DFT results

Compound  Space group  experiment  Theory  Result
PdFe  P6̄m2  PdFe (CuAuI type, P4/mmm): ordered moment 2.85 μB (for Fe)  revPBE  DOS within ~0.2 eV of EF 0.913 states/eV per atom; Fermi velocity averaged over the Fermi surface 3.499 10⁵ m/s; spin polarisation near the Fermi level -71.12 %; maximum local spin moment 2.879 μB
Re₂AlB₂  Cmmm  -  DFT (PBEsol)  DOS within ~0.2 eV of EF 0.307 states/eV per atom; polycrystalline shear modulus in the Voigt-Reuss-Hill approximation 134.0 GPa; modulus of elasticity (Hill average) 349.7 GPa; polycrystalline Poisson's ratio ν (Hill average) 0.305; speed of sound (longitudinal, polycrystalline) 5.992 km/s; aggregate shear-wave velocity VS 3.175 km/s